[LAK on r2SCAN geometries] a-InGaZnO (In:Ga:Zn = 2:3:1), O atom (bonded to 1 In, 2 Ga and 1 Zn; 3.95 Å from the defect) at interstitial H (charge -1; as a hydroxyl; nearest metals In at 2.6 Å, Ga at 2.8 Å, In at 2.9 Å, Ga at 3.0 Å and In at 3.1 Å) (remark: such values missed their lab check; a learned potential made the glass; metals trap two of the electrons, and in HSE06 such forms are almost never as stable as charge +1; includes a lasting rearrangement of the glass): ¹⁷O quadrupolar coupling constant C_Q = -1.85 MHz